Simulation summary

tetragonal AsCuGa₂Te₂ in I4̄m2, tetragonal
functional: HSE
complexity factor of the holes in HSE06: 0.7
hole mass in HSE06, in the lightest direction: 0.31 mₑ
hole mass in HSE06, in the heaviest direction: 0.48 mₑ
least vertical distance from the holes' band to the next, near its edge, in HSE06: 0.10 eV
assured complexity factor of the holes in HSE06: 0.7
assured density-of-states mass of the holes in HSE06: 0.29 mₑ

rocksalt strontium telluride
functional: HSE
complexity factor of the holes in HSE06: 1.8
hole mass in HSE06, in the lightest direction: 0.52 mₑ
hole mass in HSE06, in the heaviest direction: 0.52 mₑ
least vertical distance from the holes' band to the next, near its edge, in HSE06: 0.00 eV
assured complexity factor of the holes in HSE06: 1.8
assured density-of-states mass of the holes in HSE06: 0.75 mₑ

cubic indium aluminum phosphide In₃AlP₄ in P4̄3m, cubic
functional: HSE
complexity factor of the holes in HSE06: 2.6
hole mass in HSE06, in the lightest direction: 0.68 mₑ
hole mass in HSE06, in the heaviest direction: 0.68 mₑ
least vertical distance from the holes' band to the next, near its edge, in HSE06: 0.00 eV
assured complexity factor of the holes in HSE06: 2.6
assured density-of-states mass of the holes in HSE06: 1.28 mₑ

rhombohedral gold scandium sulfide AuScS₂ in R3̄m, rhombohedral
functional: HSE
complexity factor of the holes in HSE06: 0.9
hole mass in HSE06, in the lightest direction: 0.40 mₑ
hole mass in HSE06, in the heaviest direction: 0.51 mₑ
least vertical distance from the holes' band to the next, near its edge, in HSE06: 0.21 eV
assured complexity factor of the holes in HSE06: 0.9
assured density-of-states mass of the holes in HSE06: 0.44 mₑ

MgTiN2 in R-3m
functional: HSE
complexity factor of the holes in HSE06: 1.8
hole mass in HSE06, in the lightest direction: 0.37 mₑ
hole mass in HSE06, in the heaviest direction: 2.14 mₑ
least vertical distance from the holes' band to the next, near its edge, in HSE06: 0.02 eV
assured complexity factor of the holes in HSE06: 1.8
assured density-of-states mass of the holes in HSE06: 0.77 mₑ

orthorhombic strontium lutetium copper sulfide SrLuCuS₃ in Cmcm, orthorhombic
functional: HSE
complexity factor of the holes in HSE06: 1.3
hole mass in HSE06, in the lightest direction: 0.66 mₑ
hole mass in HSE06, in the heaviest direction: 1.69 mₑ
least vertical distance from the holes' band to the next, near its edge, in HSE06: 0.02 eV
assured complexity factor of the holes in HSE06: 1.3
assured density-of-states mass of the holes in HSE06: 1.12 mₑ

tetragonal strontium titanium nitride SrTiN₂ in P4/nmm, tetragonal
functional: HSE
complexity factor of the holes in HSE06: 2.7
hole mass in HSE06, in the lightest direction: 0.46 mₑ
hole mass in HSE06, in the heaviest direction: 2.66 mₑ
least vertical distance from the holes' band to the next, near its edge, in HSE06: 0.00 eV
assured complexity factor of the holes in HSE06: 2.3
assured density-of-states mass of the holes in HSE06: 1.10 mₑ

β-tin tetraborate
functional: HSE
complexity factor of the holes in HSE06: 0.9
hole mass in HSE06, in the lightest direction: 1.51 mₑ
hole mass in HSE06, in the heaviest direction: 1.90 mₑ
least vertical distance from the holes' band to the next, near its edge, in HSE06: 0.19 eV
assured complexity factor of the holes in HSE06: 0.9
assured density-of-states mass of the holes in HSE06: 1.66 mₑ

tetragonal AgCuSnTe₄Zn in I4̄, tetragonal
functional: HSE
complexity factor of the holes in HSE06: 0.8
hole mass in HSE06, in the lightest direction: 0.41 mₑ
hole mass in HSE06, in the heaviest direction: 0.41 mₑ
least vertical distance from the holes' band to the next, near its edge, in HSE06: 0.05 eV
assured complexity factor of the holes in HSE06: 0.8
assured density-of-states mass of the holes in HSE06: 0.37 mₑ

monoclinic RuSSb in P2₁/c, monoclinic
functional: HSE
complexity factor of the holes in HSE06: 2.1
hole mass in HSE06, in the lightest direction: 0.44 mₑ
hole mass in HSE06, in the heaviest direction: 1.61 mₑ
least vertical distance from the holes' band to the next, near its edge, in HSE06: 0.05 eV
assured complexity factor of the holes in HSE06: 2.1
assured density-of-states mass of the holes in HSE06: 1.11 mₑ

tetragonal Cu₂GeMgTe₄ in I4̄2m, tetragonal
functional: HSE
complexity factor of the holes in HSE06: 1.5
hole mass in HSE06, in the lightest direction: 0.42 mₑ
hole mass in HSE06, in the heaviest direction: 0.48 mₑ
least vertical distance from the holes' band to the next, near its edge, in HSE06: 0.01 eV
assured complexity factor of the holes in HSE06: 1.5
assured density-of-states mass of the holes in HSE06: 0.60 mₑ

Ag2SnSe2S in Cmc21
functional: HSE
complexity factor of the holes in HSE06: 1.8
hole mass in HSE06, in the lightest direction: 1.07 mₑ
hole mass in HSE06, in the heaviest direction: 1.85 mₑ
least vertical distance from the holes' band to the next, near its edge, in HSE06: 0.08 eV
assured complexity factor of the holes in HSE06: 1.3
assured density-of-states mass of the holes in HSE06: 1.36 mₑ